We ran MS1 on NaAg2Cl3 (sodium silver chloride) (I4/mmm, no. 139) (remark: doubtful: it includes the strain energy of another functional's geometry) and found that its formation energy is -0.9 eV per atom.
When a scandium-on-titanium substitution (site 1 of 3) in Ti-Sn compound Ti5Sn2 (C2/m, no. 12) (1 in 20) is calculated with HSE06 hybrid DFT, the substitution energy is 0.0 eV.
We ran vdW-DF-C09 on a (10-10) slab of Ca-Pd-Sn compound CaPd2Sn (P63/mmc, no. 194) (11.8 Å film) (remark: doubtful: it includes the strain energy of another functional's geometry) and found that its surface energy is 1.5 J/m².
In experiments on CoPt (CuAuI type, P4/mmm), the ordered moment is 1.6 μB (for Co, ordered). When the Co-Pt compound CoPt (I41/amd, no. 141) is calculated with DFT (PBEsol), the elastic constant C12 is 222.1 GPa, the elastic constant C13 is 204.4 GPa, the elastic constant C33 is 377.7 GPa, the elastic constant C44 is 143.2 GPa, the largest spin moment on one atom is 1.815 μB and the Poisson's ratio (Hill average) is 0.322.